Computed values

formula	space group	case	theory	remark	result
gaseous As(CF3)3⁺	-	doublet, cation of: tris(trifluoromethyl)arsine	ωB97X-D3(BJ)	-	zero-point energy 1.184 eV
rhombohedral ordered PbZr0.5Ti0.5O3	R3m, no. 160	substitutional P on the O site (PO), 9b site bonded to 1 Zr, 1 Ti and 1 Pb, average bond length 2.19 Å	DFT-HSE06	the host's gap is unsure; not checked against measurements	(3+/-) transition level above the valence band 2.34 eV; (3+/-) transition level below the conduction band 1.58 eV
S_Si defect 1.4 Å beneath the Si-terminated MnP-type RhSi(011) surface	-	sulfur atom shifts off its nominal site on relaxing, crystal axes b < a < c	rev-vdW-DF2	this method missed its lab check on pure metals	substitution energy of S for Si (S referenced to gas-phase H2S minus H2, Si to solid Si) 0.75 eV
the gas-phase dissociation AlClBr2 → AlClBr + Br	-	-	PBE0-D3(BJ)//ωB97X-D3(BJ)	not checked against measurements	dissociation energy at 0 K 4.11 eV
beta-gallium oxide	C2/m, no. 12	substitutional Mn on the Ga site (MnGa), 6-coordinate Ga site, mean Ga–O bond length 2.00 Å, spin-only moments 3 μB (charge +1) and 4 μB (charge 0)	DD-r²SCAN	-	(+/0) donor level above the valence band 2.50 eV; donor ionization energy (+/0) 3.04 eV
surface reaction CH3CH2CH2* → CH3CHCH2* + H* on the Al-terminated γ-TiAl(110) surface	-	-	harmonic transition-state theory on optB88-vdW//rev-vdW-DF2	the same calculation in rev-vdW-DF2 missed its lab check on barriers	log10 of the forward rate coefficient in s⁻¹ at 200 °C 3.8; log10 of the forward rate coefficient in s⁻¹ at 300 °C 5.3; log10 of the forward rate coefficient in s⁻¹ at 400 °C 6.4; log10 of the backward rate constant in site⁻¹ s⁻¹ at 300 °C and unit coverages 4.2
Y2Al	Pnma	r2SCAN structure, axes b < a < c	r²SCAN + Boltzmann transport with a constant relaxation time	this method missed its lab check on Hall coefficients for a constant mean free path	ordinary low-field Hall coefficient RH for B ∥ a at 295 K (negative for electrons) 0.367 ×10⁻¹⁰ m³/C; ordinary Hall effect (OHE) coefficient in a weak b-axis magnetic field at 295 K (negative for electrons) 1.80 ×10⁻¹⁰ m³/C; ordinary part of the weak-field Hall coefficient at 295 K for H//c (RH < 0 if electron-like) -9.62 ×10⁻¹⁰ m³/C; orientation-averaged normal Hall coefficient at 295 K (low field, negative for n-type conduction) -2.49 ×10⁻¹⁰ m³/C
atomic oxygen incorporated interstitially just below the (110)-oriented Rh surface	-	1.6 O nm⁻², minimum-energy subsurface site no deeper than 2.15 Å	BEEF-vdW on rescaled rev-vdW-DF2 geometries	the same calculation in rev-vdW-DF2 missed its lab check on pure metals	O absorption energy relative to H2O(g) − H2(g) (negative if exothermic) 3.31 eV; ΔE relative to on-surface O 3.00 eV
oxygen vacancy in amorphous In–Ga–Zn–O (In:Ga:Zn = 1:1:2)	-	-	HSE06 (relaxed in HSE06)	a learned potential made the glass; not checked against measurements	SD across samples of the long-range migration barrier (from the deepest site), charge +2 0.18 eV
gaseous SiH2Cl2	-	10 Pa in a N2 background of 100 Pa	unimolecular rate theory on ωB97M(2)//PBE0-D3(BJ)	the same calculation in ωB97M-V missed its lab check on main-group rates	common logarithm of the total one-step unimolecular decomposition rate constant, in s⁻¹, at 100 °C -28.6; common logarithm of the total one-step unimolecular decomposition rate constant, in s⁻¹, at 200 °C -19.7; common logarithm of the total one-step unimolecular decomposition rate constant, in s⁻¹, at 300 °C -14.0; common logarithm of the total one-step unimolecular decomposition rate constant, in s⁻¹, at 400 °C -10.0; temperature needed for one-step unimolecular decomposition at a total rate of 0.01 s⁻¹ 785 °C
gaseous Rh(C2H4)2	-	name: bis(ethylene)rhodium	ωB97M-V//ωB97X-D3(BJ)	-	E(anion, optimized) − E(anion, neutral geometry) -0.04 eV
3-layer GaS in γ-type (AbbA BccB CaaC) stacking	-	atomic planes listed from the bottom, A/B/C for anions and a/b/c for cations	rev-vdW-DF2	not checked against measurements	average electrostatic potential at the atoms of layer 2 relative to those of layer 1 (layers numbered from the bottom) -9.6 mV; average electrostatic potential at the atoms of layer 3 relative to those of layer 2 (layers numbered from the bottom) -22.9 mV
amorphous In-Ga oxide (In:Ga = 1:1)	-	In atom (bonded to 6 O; 3.50 Å from the defect) at an O vacancy holding two H (charge +2; as one H on metal and a hydroxyl; the missing O was bonded to 1 In and 2 Ga; nearest metals Ga at 1.8 Å, Ga at 1.9 Å, In at 2.4 Å, Ga at 3.4 Å and In at 3.8 Å)	DFT-r2SCAN	such values missed their lab check, which had only other elements; a learned potential made the glass	¹¹⁵In quadrupole coupling C_Q (eQV_zz/h) 163 MHz; ηQ 0.12
gaseous Nb(NtBu)Cl	-	name: (tert-butylimido)chloroniobium	PBE0-D3(BJ)//ωB97X-D3(BJ)	the singlet is spin-contaminated, so the true gap is probably about twice this	singlet–triplet electronic energy gap (ES − ET) 0.28 eV
sinoite (disilicon dinitride oxide)	-	substitutional Li on the Si site (LiSi), atoms exchanged with reservoirs of the pure elements	DFT-HSE06	not checked against measurements	formation energy in the -3 charge state with the Fermi level at the valence band maximum 15.69 eV
cubic rocksalt (B1) GaN with 12.5% scandium substitution on the cation sublattice	-	relaxed lattice parameters and positions (zero stress), one Ga42Sc6N48 SQS, no configurational averaging	DFT-r2SCAN	-	cell length a 4.259 Å
hexagonal AsSb3Zr5	P6_3/mcm, no. 193	structure optimized with r2SCAN	DFT-PBEsol	-	G/A (ballistic) across (0001) 0.502 ×10¹⁵ S/m²; G/A (ballistic) across (10-10) 0.350 ×10¹⁵ S/m²; G/A (ballistic) across (11-20) 0.353 ×10¹⁵ S/m²; G/A (ballistic) across (10-11) 0.457 ×10¹⁵ S/m²
pair of neutral Na and Tc atoms in vacuum	-	lowest potential curve found, separated-atom asymptote set to zero	scalar-relativistic ωB97M-V	not checked against measurements	interaction potential at an internuclear distance of 0.2 Å 8866.8 eV; interaction potential at an internuclear distance of 0.25 Å 5471.5 eV; interaction potential at an internuclear distance of 0.3 Å 3561.5 eV; interaction potential at an internuclear distance of 0.35 Å 2441.3 eV; interaction potential at an internuclear distance of 0.4 Å 1748.6 eV; interaction potential at an internuclear distance of 0.45 Å 1285.0 eV
gaseous GeCl(OiPr)	-	name: chloro(isopropoxo)germanium	ωB97M-V//ωB97X-D3(BJ)	not checked against measurements	electron affinity (adiabatic) 0.79 eV
Mo(110), with half a layer of O in threefold hollows (2×1)	-	C atom (bonded to 3 H and Al; one of 2 alike) of intact adsorbed AlMe3, coverage 0.89 per nm²	PBEsol ΔSCF on r²SCAN+rVV10 geometries	not checked against measurements; at best metastable, as a reacted form is lower	chemical shift of the carbon 1s binding energy relative to carbon bound to 3 H and Al in vapour-phase trimethylaluminium, after adding the work function that the surface has before adsorption -1.28 eV
fluorine-on-oxygen substitutional defect in amorphous indium-gallium-zinc oxide (In:Ga:Zn molar ratio of 5:1:6)	-	O site originally coordinated by Ga (1.84 Å) and two In (2.06 and 2.16 Å)	DD-PBE0	a learned potential made the glass; not checked against measurements; one site in one model; includes a lasting rearrangement of the glass	reaction energy for filling the oxygen vacancy with ½F2 (charge state 0 → +1, Fermi level at the CBM, negative if favorable) -3.22 eV; reaction energy for filling the oxygen vacancy with ½F2 (charge state +2 → +1, Fermi level at the CBM, negative if favorable) -4.60 eV
bare Ru(0001)	-	tetrakis(tert-butoxo)hafnium adsorbed on a full inhibitor layer of bis(dimethylamino)dimethylsilane (bound by SiMe2(NMe2)2 → SiC6H17N2* + ½ H2; 1.9 per nm²), less one molecule per cell,, 1.57 nm² cell	rev-vdW-DF2//r²SCAN+rVV10	not checked against measurements	molecular E_ads, negative for exothermic adsorption -1.20 eV
cubic aluminum	Fm-3m, no. 225	silicon atoms randomly occupying aluminum lattice sites, 5.8 defects per 100 lattice sites, static lattice, directionally averaged	LDA + Kubo-Greenwood on PBEsol geometries	not checked against measurements	ρ_res 2.7 μΩ-cm; residual electrical resistivity normalized by defect concentration 0.47 μΩ cm per % of sites
amorphous Ta2O5 with 4.7×10¹⁴ OH/cm²	-	reaction [C6H5N]H* + Hf(NMe2)4 → [C6H5N]Hf(NMe2)3* + HNMe2 (Hf(NMe2)4 = tetrakis(dimethylamido)hafnium) at a full inhibitor layer of aniline (bound by aniline + OH* → C6H6N* + H2O; 3.9 per nm²), 1.27 nm² of surface per supercell	r²SCAN+rVV10	not checked against measurements; from a constrained structure, not a true saddle; one patch of a glass that a learned potential made; the slab has a lower form	apparent activation energy relative to the separated reactants 0.51 eV; surface reaction barrier starting from the adsorbed state 1.26 eV
the gas-phase insertion CuCl + SiCl2 → Cu(SiCl3)	-	-	ωB97X-D3(BJ)	-	reacting Cu-Cl bond length in reactant 1 2.08 Å; Cu–Cl Mayer bond order in the first reactant (reacting bond) 0.94; Hirshfeld stockholder charge of the first reactant's copper atom 0.42 e
CH3CHOH on W(110)	-	-	rev-vdW-DF2	-	q_Bader(ads) -0.51 e; ΔΦ (after minus before adsorption) at one adsorbate per 1.14 nm² -0.62 eV; highest harmonic vibrational frequency of the adsorbate 3533 1/cm
short-circuited Ag(111)/Pca2_1-Hf0.5Zr0.5O2(001)/Ag(111) heterostructure	-	film thickness 8 cation planes, chemically ordered alloy, face-centered cubic silver strained in-plane to match the film, atomically sharp interfaces, single-domain state, P measured from cubic fluorite	LDA on r²SCAN+rVV10 geometries	not checked against measurements	electric field in the film perpendicular to the interfaces (positive in the polarisation direction) 0.8 MV/cm
tetragonal molybdenum disilicide	I4/mmm, no. 139	Zn solute, rich conditions defined by equilibrium with the elemental solids or by vacancy formation energies falling to zero, other intermetallic or compound phases disregarded	DFT-r2SCAN	this method missed its lab check; may not be converged with the cell's size; this route is in doubt	Q (V_Si mechanism, equilibrium, Mo-rich, from the most stable site) 2.69 eV; activation energy for Si-vacancy-mediated diffusion at equilibrium under Si-rich conditions, referenced to the most stable site 3.40 eV
orthorhombic ZrAl intermetallic	Cmcm, no. 63	interstitial Cl (Cl_i)	DFT-PBEsol	not checked against measurements	formation energy relative to the most stable Cl site in the extreme Zr-rich limit, where a native defect has zero formation energy 1.12 eV; formation energy relative to the most stable Cl site in the extreme Al-rich limit, where a native defect has zero formation energy 0.00 eV; ΔEf relative to the most stable Cl site (midpoint chemical potentials) 0.55 eV
Pca2_1 HfO2:Sn with 6.25% Sn on the cation sublattice and 3.12% uncompensated O vacancies on the O sublattice	-	cell and ions relaxed to zero stress, single Hf30Sn2O62 SQS cell, single-domain state, 1 along the long axis, 3 along P measured from the fluorite phase	r²SCAN+rVV10	not checked against measurements	C44 89 GPa; C55 90 GPa; C66 117 GPa
shorted MIM structure with iridium-terminated IrAl(001) plates and a (001)-oriented P4mm KNbO3 insulator	-	ferroelectric thickness 17 cation layers, NbO2 terminal planes, CsCl-structure IrAl contacts strained to match the film, ideally abrupt interfaces, one domain	TASK on r²SCAN+rVV10 geometries	not checked against measurements; the electrode is strained by up to 6.1%; sensitive to the k-mesh; carriers spilled into the film in r2SCAN+rVV10, so barriers and fields reflect a pinned band edge, not the interface	electric field in the film perpendicular to the interfaces (positive in the polarisation direction) -2.4 MV/cm
a-In–Ga–Zn–O with cation ratio In:Ga:Zn = 2:1:1	-	O atom (bonded to 2 In and 1 Ga; 3.44 Å from the defect) at an O vacancy holding one H (charge +1; as H on metal; the missing O was bonded to 3 In and 1 Ga; nearest metals In at 2.0 Å, Ga at 2.0 Å, In at 2.7 Å, In at 3.3 Å and Ga at 3.6 Å)	HSE06 on r²SCAN geometries	such values missed their lab check; a learned potential made the glass	¹⁷O quadrupole coupling constant (C_Q) 4.97 MHz